Calculated properties

compound, space group, system, theory, result
AgIn(11-20) surface, P3m1, 9.8 Å thick, DFT-PBE, mean nearest-neighbour distance 2.874 Å; vertical distance between the film's topmost and bottommost nuclei 8.262 Å; separation of the closest pair of atoms 2.802 Å
PtW(001) surface, Pmma, 15.0 Å thick, DFT-PBE, mean nearest-neighbour distance 2.737 Å; vertical distance between the film's topmost and bottommost nuclei 13.02 Å; separation of the closest pair of atoms 2.708 Å
β-AlLi(110) surface, Fd-3m, 6.7 Å thick, DFT-PBEsol, mean nearest-neighbour distance 2.708 Å; vertical distance between the film's topmost and bottommost nuclei 4.849 Å; separation of the closest pair of atoms 2.665 Å
ZrPtS2Te2, Pm, "sheet, 1 layer", rev-vdW-DF2, mean nearest-neighbour distance 2.548 Å; distance between the outermost atomic planes 3.538 Å; unit cell dimension a 3.736 Å; lattice constant b 6.193 Å
B2CoMnNi2(110) surface, Fmm2, 5.4 Å thick, DFT-PBEsol, mean nearest-neighbour distance 2.010 Å; vertical distance between the film's topmost and bottommost nuclei 4.501 Å; separation of the closest pair of atoms 1.928 Å
L10 NiFe, P4/mmm, "(101) surface, 8.2 Å film", DFT-PBE, mean nearest-neighbour distance 2.476 Å; vertical distance between the film's topmost and bottommost nuclei 6.143 Å; separation of the closest pair of atoms 2.472 Å
AsPt(11-20) surface, P63/mmc, 3.9 Å thick, DFT-PBEsol, mean nearest-neighbour distance 2.481 Å; vertical distance between the film's topmost and bottommost nuclei 2.460 Å; separation of the closest pair of atoms 2.481 Å
CrI6Ti, R3, "sheet, 2 ML", PBE+D3(BJ), mean nearest-neighbour distance 2.741 Å; distance between the outermost atomic planes 9.719 Å; avg. interlayer spacing 6.540 Å
Zn3SSe2, Cmc21, "(100) surface, 11.7 Å film", DFT-PBEsol, mean nearest-neighbour distance 2.345 Å; vertical distance between the film's topmost and bottommost nuclei 10.10 Å; separation of the closest pair of atoms 2.293 Å
Bi2GeS2Te2, R3m, "sheet, thickness 1 layer", rev-vdW-DF2, mean nearest-neighbour distance 2.874 Å; distance between the outermost atomic planes 10.68 Å; unit cell dimension a 4.130 Å
hcp Rh, P63/mmc, "(0001) surface, 17.5 Å film", DFT-PBE, mean nearest-neighbour distance 2.690 Å; vertical distance between the film's topmost and bottommost nuclei 15.32 Å; separation of the closest pair of atoms 2.679 Å
RhRu2(001) surface, Cmcm, 6.4 Å thick, DFT-PBEsol, mean nearest-neighbour distance 2.582 Å; vertical distance between the film's topmost and bottommost nuclei 4.252 Å; separation of the closest pair of atoms 2.570 Å